Simulation summary

The (10-10) surface of TiAs (P63/mmc) was studied in r2SCAN meta-GGA, where its WF equals 4.38 eV.
Within r2SCAN meta-GGA, the (112) surface of IrZr (Cmcm, No. 63) is found to have a WF of 3.97 eV.